r2SCAN meta-GGA run on indium gallium oxide (amorphous, 2 In per 1 Ga), O atom (bonded to 2 In and 1 Ga; 3.77 Å from the defect) at an O vacancy holding two H (charge +2; as one H on metal and a hydroxyl; the missing O was bonded to 2 In and 2 Ga; nearest metals Ga at 1.8 Å, Ga at 1.9 Å, In at 2.7 Å, In at 3.2 Å and Ga at 3.5 Å) (remark: such values missed their lab check; a learned potential made the glass; includes a lasting rearrangement of the glass) finished: ¹⁷O NMR quadrupolar coupling parameter C_Q = 4.36 MHz, EFG tensor asymmetry = 0.33
r2SCAN meta-GGA run on near-interface oxygen vacancy in a-La₂O₃/a-SiO₂, a-SiO₂ side of interface 1, d = 1.6 Å (remark: one site in one model; shallow levels aren't counted; the defect moves or rebonds away from this site) finished: stable charge state at the a-La₂O₃ VBM = 2 e, charge state of lowest formation energy at the conduction band minimum of amorphous La₂O₃ = 0.00 e
DD-PBE0 on HSE06 geometries run on aluminum nitride, defect pair of calcium replacing aluminum and carbon replacing nitrogen, charge +1, spin 1/2, about Cs symmetry, nucleus: N with 4 Al at 1.85 to 1.90 Å, 2.82 Å from the atom with the most spin, mean of 2 alike (remark: this charge is never the stable one) finished: isotropic part of the nitrogen-14 hyperfine tensor = 3.30 MHz, ¹⁴N anisotropic hyperfine constant b (A∥ = a + 2b) = 3.45 MHz, ¹⁴N quadrupole coupling constant e²qQ/h = 0.14 MHz, local spin population from Voronoi analysis = 0.060 electrons
r2SCAN meta-GGA run on 2H-molybdenum disulfide, defect pair of selenium replacing sulfur and carbon replacing sulfur, 2H polytype, at the measured lattice, charge 0, atom: C with 3 Mo at 2.01 to 2.02 Å, part of the defect finished: QTAIM atomic charge of C in the ground state = -0.88 e
r2SCAN ΔSCF on r2SCAN+rVV10 geometries run on hydroxylated β-Ga₂O₃(010) surface with 5.8 terminal and 5.8 bridging OH groups per nm², Ga atom (in CH2Ga; bonded to C, and to 3 O of the surface) of the adsorbed product of the step O-GaMe2* → O-Ga(CH2)* + CH4 (earlier: GaMe3 binds at O-H and loses Me as CH4), coverage 0.73 × 10¹⁴ cm⁻² (remark: not checked against measurements; the product may have lower forms) finished: Ga 2p3/2 binding energy shift relative to Ga bonded to 3 C in gas-phase trimethylgallium = -0.31 eV, initial-state part of the Ga 2p3/2 shift relative to Ga bonded to 3 C in gaseous GaMe3 = 0.56 eV, screening part of the Ga 2p3/2 shift with respect to Ga bonded to 3 C in gaseous trimethylgallium = -0.87 eV
G0W0@ωB97X-D3(BJ)//ωB97X-D3(BJ) run on gaseous SiH2(NiPr2), name: (diisopropylamido)dihydridosilicon (remark: not checked against measurements) finished: electron binding energy of occupied level 7, numbered downward from the highest with degenerate levels taken together = 12.2 eV, electron binding energy of occupied level 8, numbered downward from the highest with degenerate levels taken together = 12.3 eV, electron binding energy of occupied level 9, numbered downward from the highest with degenerate levels taken together = 12.9 eV, electron binding energy of occupied level 10, numbered downward from the highest with degenerate levels taken together = 13.3 eV, electron binding energy of occupied level 11, numbered downward from the highest with degenerate levels taken together = 13.8 eV, electron binding energy of occupied level 12, numbered downward from the highest with degenerate levels taken together = 14.3 eV
r2SCAN+rVV10 run on isolated slab with 6 metal-atom layers built from bulk P21/c HfO₂ in the (001) orientation, 2×1 cell, bare, doped with 1 N for O and 1 F for O per 53 Å² cell, dopants in the middle layers (remark: not checked against measurements) finished: N dopant solution energy vs. HF and NH₃ taken in and H₂O expelled = 1.985 eV per N, magnitude of the doping-induced change in the vacuum-level step = 0.46 eV
r2SCAN+rVV10 run on (101) face of α-cristobalite SiO₂ carrying 4.9 OCH₃ per nm², etch step (*O)3Si(OCH3) + HF(g) + HF(g) → (*O)2SiF(OCH3) + *OH + HF(g) (HF breaking the Si-O back bond, with a second HF as the proton's relay), simulation box with 1.63 nm² in-plane area (remark: not checked against measurements) finished: simultaneous adsorption energy of both reactant molecules (below zero when bound) = -1.05 eV, E(separated products) − E(separated reactants) = 0.28 eV, overall reaction energy at the best site identified (reactants and products both separated) = -0.47 eV, adsorbed product complex energy with respect to the isolated reactants = -0.15 eV
HSE06 on r2SCAN geometries run on amorphous 1:4:1 indium-gallium-zinc oxide, Ga atom (bonded to 5 O; 2.90 Å from the defect) at an O vacancy holding one H (charge -1; as H on metal; the missing O was bonded to 2 Ga and 1 Zn; nearest metals Zn at 1.6 Å, Ga at 1.7 Å, Ga at 1.9 Å, Ga at 3.2 Å and Ga at 3.2 Å) (remark: such values missed their lab check; a learned potential made the glass; metals trap two of the electrons, and in HSE06 such forms are almost never as stable as charge +1) finished: ⁷¹Ga quadrupolar coupling constant C_Q = 13.9 MHz
rev-vdW-DF2//r2SCAN+rVV10 run on Mo(211) surface carrying 8.3 adsorbed bromine atoms per nm², with no termination before adsorption, removal of one surface atom as MoBr5(g), periodic surface cell, 0.97 nm² in area (remark: not checked against measurements; an upper bound; r2SCAN+rVV10's magnetism here may be an artefact) finished: lowest-energy removal cost among the sites examined, any ligands taken off the surface = 10.17 eV
RPBE at r2SCAN's lattice run on 3C-silicon carbide, defect pair of oxygen replacing carbon and carbon on the silicon site, 3C polytype, charge +1, C3v symmetry, local vibrational mode: the 2nd highest of 2, mostly of atoms other than the defect's C and O, 2-fold degenerate, in a phonon gap (remark: its lab check passed, but had no case like this) finished: harmonic wavenumber ν̃ = 694 cm^-1
HSE06-D3(BJ)//r2SCAN+rVV10 run on fluorine-terminated m-ZrO₂(-111) with a F surface density of 18.0 nm⁻², reaction ZrBr2* + F* + SiBr4(g) → ZrBr3* + SiFBr3(g) at a top Zr atom (originally bonded to 6 F; already out on the surface, 6.4 Å from its lattice site), reconstructed surface, 1.33 nm² cell (remark: not checked against measurements; the surface has many rebuilt forms, and lower ones may exist; the surface is metastable, as it has a lower form) finished: ligand-uptake reaction energy = -0.30 eV